DFT results

BrCl3CsFr3 (space group Amm2) / mBEEF (remark: doubtful) / hole conductivity effective mass (directional harmonic mean): 2.320 m0
AgAl2AuS4 (space group P222_1) / DFT-r2SCAN (remark: doubtful) / hole conductivity effective mass (directional harmonic mean): 0.972 m0
Cu2CdGeS4 (space group P1) / DFT-r2SCAN / hole conductivity effective mass (directional harmonic mean): 0.392 m0 / relative energy E_rel (reference: I-42m ordering): 19.37 meV atom⁻¹
cesium auride (space group Pm-3m), under an applied pressure of 2 GPa / WC / hole conductivity effective mass (directional harmonic mean): 0.098 m0
Ba2O5W (space group Pnma), shear strain of +1.5% between the [001] and [100] directions / DFT-PBEsol / hole conductivity effective mass (directional harmonic mean): 4.609 m0 / strain energy Es: 0.536 meV atom⁻¹ / σ_shear: 0.749 GPa
C14N2H6SeS (space group P1) / r2SCAN+D4 (remark: doubtful) / hole conductivity effective mass (directional harmonic mean): 0.489 m0
Ba2O5Sc2 (space group C2/m) / DFT-r2SCAN (remark: doubtful) / hole conductivity effective mass (directional harmonic mean): 2.280 m0
N6Zn (space group C2), (001)-plane biaxial strain: -3% / DFT-r2SCAN / hole conductivity effective mass (directional harmonic mean): 1.548 m0 / strain energy Es: 5.370 meV atom⁻¹ / mean in-plane stress (negative in compression): -1.662 GPa